DFT results

1. β-Si3N4(0001) substrate with reactive-site densities of 6.0 NH2/nm² and 6.0 NH/nm², reaction N-SiH2(NEt2)* + NH2 → N-SiH(NH2)(NEt2)* + H (ligand's substitution by a radical; following N-H* + SiH2(NEt2)2 → N-SiH2(NEt2)* + HNEt2; the grafted Si is bonded to one NH of the surface), 1.50 nm² slab cell: r2SCAN+rVV10 (remark: an electron probably moves on adsorption; the surface has already gained unpaired spins) ΔE_ZPE of the intrinsic activation barrier (adsorbed state → TS) -0.07 eV, zero-point vibrational contribution to ΔE_ads in the pre-reaction state 0.17 eV
2. clean Si(111)-2×2 with adatoms, reaction P(SiH3)3(g) → P(SiH3)2* + SiH3* (dissociative adsorption; P(SiH3)2 goes to the Si adatom and SiH3 to the Si rest atom) at an adatom and the nearest rest atom (bare Si and bare Si), 1.54 nm² cell: r2SCAN+rVV10 (remark: the surface has already gained unpaired spins) ΔE_ZPE of the intrinsic activation barrier (adsorbed state → TS) 0.01 eV, zero-point vibrational contribution to ΔE_ads in the pre-reaction state 0.02 eV
3. germanium (100)-(2×1) surface passivated with one SH and one H per dimer, SH groups in a line on one side of the dimer row, reaction S-H* + SiH3(NiPr2) → S-SiH3* + HNiPr2 (first ligand exchange), 1.28 nm² slab cell: r2SCAN+rVV10 ΔE_ZPE of the intrinsic activation barrier (adsorbed state → TS) -0.04 eV, ZPE contribution to the saddle-point energy relative to the separated reactants -0.03 eV, zero-point vibrational contribution to ΔE_ads in the pre-reaction state 0.01 eV, zero-point vibrational energy (ZPVE) correction to the reaction energy between separated reactants and separated products 0.10 eV
4. α-cristobalite SiO2(101) with 4.9 single silanols per nm², reaction O-H* + O-ZrCl3* → (O)2ZrCl2* + HCl (later ligand exchange; following O-H* + ZrCl4 → O-ZrCl3* + HCl; the grafted Zr is bonded to one O and one OH of the surface), 1.63 nm² cell: r2SCAN+rVV10 ΔE_ZPE of activation -0.15 eV, zero-point vibrational contribution to the energy of reaction to the separated products -0.16 eV
5. Si0.5Ge0.5(100)(2×1) with two H per dimer (one on each atom), etch step (*Ge)2(*SiH)Ge• + CH2F2(g) → (*Ge)2(*SiH)GeF + CH2F(g) (the dangling bond taking F from CH2F2), periodic slab with a lateral area of 1.22 nm²: r2SCAN+rVV10 (remark: one random arrangement of the alloy) vibrational zero-point correction to ΔE‡ with respect to the pre-reaction adsorption complex -0.10 eV, vibrational zero-point correction to the saddle-point energy relative to the infinitely separated reactants -0.08 eV, vibrational zero-point correction to ΔE_ads of the unreacted molecule 0.02 eV, zero-point contribution to ΔE_rxn from separated reactants to separated products -0.17 eV
6. hydroxylated α-Al2O3(0001) surface bearing 5.1 terminal OH and 5.1 bridging OH per nm², reaction O-H* + InMe3 → O-InMe2* + CH4 (first ligand exchange), periodic cell with a 1.37 nm² cross section: r2SCAN+rVV10 ΔZPE‡ relative to the adsorbed pre-reaction complex -0.10 eV, ΔE_ZPE of the TS, referenced to infinitely separated reactants -0.03 eV, ΔZPE_ads (pre-reaction state) 0.07 eV, change in zero-point energy from isolated reactants to isolated products 0.05 eV